| compound | symmetry | functional | remark | result |
|---|---|---|---|---|
| (011) Nd3 O1 Zn1 surface | Cmcm | r2SCAN+rVV10 | - | surface energy 1.19 J/m² |
| (0001) Dy6 Ir1 O12 surface | R3̄ | HSE06, as a correction to r2SCAN+rVV10 | 4f levels left out | ionisation energy by HSE06 6.96 eV; electron affinity by HSE06 at the most stable face 4.97 eV |